Computed values

PBEsol ΔSCF on r2SCAN+rVV10 geometries run on rutile SnO2(110) bearing terminal and bridging OH at 4.7 and 4.7 nm⁻² respectively, surface O atom (bonded to 2 Sn, and to Zn of the adsorbate; 0.7 Å below the adsorbate-free surface's top heavy atom; one of 2 alike) beside the adsorbed product of the step O-H* + O-ZnEt* → (O)2Zn* + C2H6 (earlier: ZnEt2 binds at O-H and loses Et as C2H6), coverage 0.78 per nm² (remark: its lab check passed, but had no case like this; the product may have lower forms) finished: binding energy Eb of the oxygen 1s level with respect to the vacuum level of the surface without adsorbates (calibrated to one measured line) = 535.46 eV, O 1s binding energy shift relative to the substrate peak = -0.48 eV
r2SCAN run on 4H-CSi, defect pair of the C self-interstitial and C-site S, 4H polytype, charge +1, C1 symmetry, local vibrational mode: the highest of 2 found about its light atoms, mainly a stretch of C-C finished: mode kinetic energy fraction on the defect C = 0.62, squared amplitude of the mode's normalized mass-weighted eigenvector on one C atom 1.42 Å from the defect's C = 0.33, fraction of the mode's kinetic energy on a Si atom 1.72 Å from the defect's C atom = 0.03, inclination to the c axis of the motion of the carbon atom in the defect = 60 deg
r2SCAN on HSE06 geometries run on wurtzite GaN (P63mc), Ge on Ga's site next to Li on Ga's site, charge +1, spin 1, about C1 symmetry finished: sum of Ga atomic spin populations = -0.05 electrons, sum of Ge atomic spin populations = 0.00 electrons, sum of Li atomic spin populations = 0.05 electrons, sum of N atomic spin populations = 2.00 electrons
r2SCAN run on substitutional H on an O site in amorphous indium tantalum oxide (In/Ta = 5/1), charge -1, with H bonded to In at 1.99 Å, In at 2.16 Å, Ta at 2.22 Å, and 2.45 Å from the nearest O (remark: a learned potential made the glass; this method's wavenumbers just missed their lab check) finished: highest-frequency H vibrational mode (harmonic) = 1270 1/cm, QTAIM charge of H = -0.55 e
r2SCAN run on bixbyite In2O3 (Ia-3), N on O's site next to W on In's site, charge +2, C1 symmetry finished: N-W bond distance at the defect site = 1.798 Å, total spin magnetic moment = 0 Bohr magnetons
ωB97X-D3(BJ) run on product complex of the gas-phase protolysis Rh(CH2CHCHCH2)Cp + HCl → Rh(CH2CHCHCH2)Cl + CpH, singlet finished: scissile Rh–C bond distance = 2.14 Å, Mayer bond order for the rhodium–carbon bond that undergoes cleavage in the reaction = 2.25, scissile H–Cl bond distance = 2.56 Å, Mayer bond order for the hydrogen–chlorine bond that undergoes cleavage in the reaction = 0.02, r(Rh–Cl) for the bond made in the reaction = 2.41 Å, MBO of the Rh–Cl bond that forms in the reaction = 0.74
r2SCAN+rVV10 run on amorphous phase of InGaZnO4, reaction Zn-O + NH3 → Zn-NH2 + H-O of one molecule with one Zn-O bond, at one 2.01 Å bond picked as typical, with the attacked Zn bonded to 4 O, and the leaving O to 2 Zn and 2 In at angles of 107°, 118° and 127° to the bond (remark: this method missed its lab check on reaction energies; a learned potential made the glass; other bonds change too; the search is unsure in glasses with a metal; the molecule falls apart with next to no barrier) finished: reaction energy relative to the gas-phase molecule and the pristine glass (negative = exothermic) = 1.34 eV
r2SCAN run on Pt at the Ru/TiN coincidence phase boundary, (0001) plane of Ru against the Ti-terminated (111) plane of TiN, one solute atom per 1.01 nm², matched at 16:13 surface cells, rotated by 13.9°, TiN strained by 0.3% and 0.3% (remark: not checked against measurements; an idealized interface, with no sites tried inside the TiN; the conductor would break within itself first) finished: surface segregation energy, substitutional solute in bulk Ru to the TiN fracture surface, negative if bound = -1.14 eV
r2SCAN run on amorphous indium zinc oxide with an atomic In:Zn ratio of 1:3, O atom (bonded to 1 In and 3 Zn; 2.77 Å from the defect) at an O vacancy holding two H (charge 0; as two H on metals; the missing O was bonded to 1 In and 3 Zn; nearest metals In at 2.0 Å, Zn at 2.1 Å, Zn at 2.1 Å, Zn at 2.3 Å and In at 3.3 Å) (remark: such values missed their lab check; a learned potential made the glass) finished: ¹⁷O C_Q = 4.73 MHz, EFG asymmetry parameter η = 0.36
rev-vdW-DF2 run on solid Na(C10H20O5)(hfac) (C10H20O5 has SMILES C1COCCOCCOCCOCCO1), molecular crystal, space group P-1, 2 formula units per primitive cell, an ordered model of a disordered crystal (remark: this method missed its lab check on differences between like compounds; melting and decomposition are ignored; this method overstates metal-organics' vapor pressures, on average over tenfold; this functional's sublimation energies depend on the pseudopotentials) finished: log10(p_vap/Pa) at 25 °C = -6.4, log10(p_vap/Pa) at 125 °C = 0.0, log10(p_vap/Pa) at 175 °C = 2.1, log10(p_vap/Pa) at 225 °C = 3.7, temperature giving 1 Torr saturation vapor pressure over the solid = 449 K
PBEsol run on Pt_4 on hydroxylated monoclinic HfO2(-111) (2.3 terminal, 2.3 bridging OH per nm²), lowest form found, unreacted with the surface (remark: the same calculation in r2SCAN+rVV10 missed its lab check; rests on an intact structure that is metastable against reacting with the surface) finished: binding energy relative to separate adsorbed clusters of 2 and 2 atoms (positive if bound) = 3.31 eV
HSE06 ΔSCF run on HfO2/SiO2 on Si0.75Ge0.25(001) strained to Si, O atom (bonded to 2 Si at 1.65 to 1.66 Å with an angle of 144°; 3.3 Å from the defect's centre; 2.8 Å into the amorphous SiO2 from the SiO2/HfO2 interface nearest the channel's lower face) at a Si dangling bond (backed by two Ge and one Si) with added S (charge -1; 0.2 Å into the Si0.75Ge0.25 from the Si0.75Ge0.25/SiO2 interface at the channel's lower face) in a stack (remark: atoms' shifts narrowly missed their lab check; one small model of the interface; the alloy is an ordered stand-in) finished: O 1s XPS chemical shift from the mean line inside the amorphous SiO2 on the top face of the channel in the defect-free stack = -0.04 eV
HSE06 run on near-interface V_Si in the Si(001)/SiO2 system, interface model 3, 7.6 Å into the Si from interface 1, at a site bonded to 4 Si (remark: one site in one model) finished: total spin magnetization in charge state -2 = 0.00 Bohr magnetons, d_min(Si–Si) across the vacancy, q = -2 = 2.55 Å
PBEsol with a finer k-mesh on r2SCAN+rVV10 geometries run on short-circuited Pt(111)/wurtzite Al0.67Sc0.33N(0001)/Pt(111) capacitor, 8 cation planes thick, ordered alloy with zigzag chains of the rarer cation, fcc Pt strained to fit the film, abrupt single-domain model, with Sc in place of all the outermost cations at its top interface, at the top electrode (remark: the same calculation in r2SCAN+rVV10 missed its lab check; a band edge may be pinned at the Fermi level; includes any change in the interface's bonding) finished: electron barrier change ΔΦn upon polarization switching (away from the electrode minus toward it) = -0.69 eV
LDA run on (Zn, La) co-substituted perovskite CaTiO3 (1 Zn on Ti sites and 2 La on Ca sites per 8 formula units), lowest arrangement found, stress-free, space group P1, pseudocubic axes a ≤ b ≤ c (remark: the same calculation in PBEsol on the r2SCAN+rVV10 structure missed its lab check) finished: electronic dielectric constant along a = 6.03, ε^∞_bb = 5.96, optical permittivity ε∞ along c = 6.03
RPBE//rev-vdW-DF2 run on loss of one H atom from adsorbed Ru(CH2CHCHCH2)(CO)3 to the Ru(0001) surface, leaving Ru(CH2CHCHCH)(CO)3* and H*, at a NH precoverage of 7.5 per nm², 1.59 nm² cell (remark: a ligand is bound by another atom than usual; the layer has a lower arrangement that the search missed; the reactant is unbound in this method, so this means little) finished: activation energy from the adsorbed reactant = 0.81 eV
r2SCAN+rVV10 run on hydroxylated hexagonal La2O3(0001), with 10.0 OH per nm², band of the O-H stretch of hydrogen-bonded OH bonded to Hf and two La (one mode per cell) at the reacting site after the step O-H* + HfCl4 → O-HfCl3* + HCl, 1.2 nm² cell (remark: such values missed their lab check in r2SCAN+rVV10; one of several forms of this termination; the product may have lower forms; rough for a hydrogen-bonded group) finished: anharmonic frequency (Morse estimate) = 3403 1/cm
HSE06 run on θ-Al2O3 (C2/m), vacancy of O, on the O site with 3 Al neighbours at a mean 1.79 Å, net spin 0 μB at charge 0 and 1 μB at charge -1 (remark: such energies were too low in their lab check) finished: Franck-Condon photoionization energy for electron release from charge -1 = 1.31 eV, vertical emission energy for radiative hole capture at charge state -1 = 5.26 eV
r2SCAN run on diffusion of the pair of substitutional Cu and a vacancy on Ti sites along the Σ3 (111)[1-10] symmetric tilt grain boundary in rock-salt TiN (remark: not checked against measurements) finished: diffusion barrier along [1-10] = 3.01 eV, diffusion barrier along [11-2] = 3.01 eV, excess migration barrier over bulk for the easiest direction = 0.10 eV, migration barrier in the easiest direction minus the bulk's, plus the segregation energy = 0.29 eV
PW6B95-D3(BJ)//ωB97X-D3(BJ) run on product complex of the gas-phase protolysis Pt(CH3)3Cp + CH3C(O)OH → Pt(CH3C(O)O)(CH3)2Cp + CH4, singlet (remark: not checked against measurements) finished: enthalpy change from the free reactants at 298 K = -28.5 kJ mol⁻¹
PBE0-D3(BJ)/SMD//B3LYP-D4 run on Si–N bond cleavage in water of the SiON model cluster Si(OSiH3)3–NHSiH3 by two equivalents of HF, 3 further explicit waters, etchant at 1 mol/L, its parts already together, associative path (remark: this method missed its lab check; the change with temperature is unreliable; ωB97M-V's Si-N barriers are far below those from measured etch rates) finished: log10 of the Eyring rate constant per bond (s⁻¹) at 80 °C and 1 M preassociated etchant = 2.9
r2SCAN on r2SCAN+rVV10 geometries run on freestanding (101)-oriented tetragonal HfO2 (P42/nmc) thin film with a thickness of 6 cation layers, indexed on a 3.6 × 3.6 × 5.2 Å cell, with 2 H2O taken up on each face, doped with 2 La for Hf and 1 O vacancy per 45 Å² cell, dopants in the middle layers (remark: not checked against measurements; the doped film is only metastable; sensitive to the arrangement of H; its sign can depend on which middle layer the dopants took) finished: doping-induced change in the vacuum-level step (face with the higher undoped vacuum level minus face with the lower) = -0.64 eV
r2SCAN ΔSCF on r2SCAN+rVV10 geometries run on pristine Cu(100), Si atom (in Cl3Si; bonded to 3 Cl, and to Cu of the surface) of reacted SiCl4 (split into Cl3Si (on Cu) and Cl (on Cu)), coverage 0.99 per nm² (remark: its lab check passed, but had no case like this; other products may be lower) finished: EB(Si 2p3/2) (EF = 0, calibrated to one experimental line) = 101.58 eV
HSE06 on r2SCAN geometries run on amorphous indium gallium oxide with an atomic In:Ga ratio of 1:2, O atom (bonded to 2 In and 1 Ga; 3.73 Å from the defect) at an O vacancy holding one H (charge -1; as H on metal; the missing O was bonded to 3 In and 1 Ga; nearest metals Ga at 1.8 Å, In at 2.2 Å, In at 2.4 Å, In at 2.7 Å and Ga at 2.8 Å) (remark: such values missed their lab check; a learned potential made the glass; metals trap two of the electrons, and in HSE06 such forms are almost never as stable as charge +1; includes a lasting rearrangement of the glass) finished: ¹⁷O C_Q = 6.48 MHz
PBEsol run on tetragonal Al3Ru2 (I4/mmm, tetragonal), randomly distributed substitutional Ru on Al sites, 3.0 per 100 lattice sites, or 5% of the Al sites, begun with parallel moments (remark: relaxed without spin) finished: mean absolute local magnetic moment = 0.00 Bohr magnetons, maximum absolute atomic magnetic moment = 1.20 Bohr magnetons
DD-RSH-CAM run on Aurivillius-phase Bi2O9SrTa2 (Cmc2_1, orthorhombic), O-site As, on the 8b site with 1 Ta neighbours at a mean 1.89 Å (remark: this charge state isn't settled) finished: minimum As–O interatomic distance in charge state +7 = 1.66 Å, displacement of As from the lattice site in charge state +7 = 1.74 Å, minimum As–Ta interatomic distance in charge state -1 = 2.52 Å, displacement of As from the lattice site in charge state -1 = 0.80 Å
ωB97X-D3(BJ) run on gas-phase protolysis Ti(CH3)2Cp2 + HI → Ti(CH3)2CpI + CpH finished: internuclear separation of the reacting Ti–C bond in the first reactant = 2.36 Å, Mayer bond index for the Ti-C bond that reacts in the first reactant = 1.91, q(Ti) (Hirshfeld, reactant 1) = 0.34 e, bond distance d(H–I) (reactant 2, reacting bond) = 1.61 Å, MBO of the reacting H–I bond in reactant 2 = 0.99
harmonic transition-state theory on optB88-vdW//rev-vdW-DF2 run on the reaction N2O* → NO* + N* on Mo(110) precovered with 8.9 Cl per nm², 1.12 nm² cell (remark: the same calculation in rev-vdW-DF2 missed its lab check on clean surfaces' barriers; the layer rearranges into a higher form than its reference, and a lower one may exist; an adsorbed state may be short-lived) finished: log10 of the forward rate constant in s⁻¹ at 200 °C = 9.3, log10 of the forward rate constant in s⁻¹ at 300 °C = 10.0, log10 of the forward rate constant in s⁻¹ at 400 °C = 10.5
RPBE on rescaled r2SCAN geometries run on trigonal Al3Cu2 (P-3m1, trigonal), isolated 1 nm thick (0001) slab, 10 atomic layers, both faces Al-terminated and cut 0.95 Å above the next Cu layer, 300 K, current along [1-100] (remark: not checked against measurements) finished: ballistic conductance divided by width (Gb/W) = 10.7 G₀/nm, ballistic electrical conductance divided by cross-section area = 0.816 ×10¹⁵ S/m², ballistic conductance per unit area normalised by its bulk value = 1.32, σ/σ_bulk in the constant relaxation time approximation with τ = τ_bulk = 1.15
ωB97M-V/C-PCM//B3LYP-D4 run on the aqueous cleavage of the Mo-O bond of MoO2(OH)-OMoO2OH (a cluster model of MoO3) by Cl⁻, 3 further explicit waters, etchant at 1 mol/L, a path on which the metal first binds the new group (remark: this method missed its lab check; the change with temperature is unreliable; the vibrations don't confirm a saddle; the metal has fewer neighbors than in many solids, so may react far more easily than its film; the metal may hold too few waters; ωB97M-V's barriers on metals are below measured ones; forms with a further bridge, which can be much lower, were left out) finished: log10 of the Eyring rate constant per bond (s⁻¹) at 80 °C and 1 M etchant = 4.6
LC-ωPBE-D3(BJ)/SMD//B3LYP-D4 run on wet-chemical oxidation of the Si-H bond in a SiH(SiH3)2-H cluster representing silicon by aqueous HO2⁻, 4 further explicit waters, etchant at 1 mol/L, multistep oxidation (remark: this method missed its lab check) finished: ΔG of the reactant complex vs. separated reactants (25 °C) = 16.6 kJ mol⁻¹, relative Gibbs energy of TS1 (Si-O formation, 25 °C, separated reactants taken as zero) = 40.0 kJ mol⁻¹, free energy ΔG of the reaction intermediate referenced to infinitely separated reactants (adduct, 25 °C) = 32.6 kJ mol⁻¹, G_rel of TS2 (H–O formation, Si–H and O–O scission, 25 °C, zero at isolated reactants) = 105.8 kJ mol⁻¹, Gibbs free energy of the product complex relative to the separated reactants at 25 °C = -408.4 kJ mol⁻¹
r2SCAN run on Cl on an Al site at the Al-terminated θ-CuAl2(001)/N-terminated WC-type TaN(0001) coincidence interface, substituting for Al 2.2 Å from the interface plane, one solute atom per 1.08 nm², matched at 3:15 surface cells, rotated by 15°, TaN strained by 0.1% and -3.7% (remark: not checked against measurements; an idealized interface, with no sites tried inside the TaN; may depend strongly on the coverage) finished: segregation energy from substitutional solution in the CuAl2 bulk (negative when the solute is bound) = -0.98 eV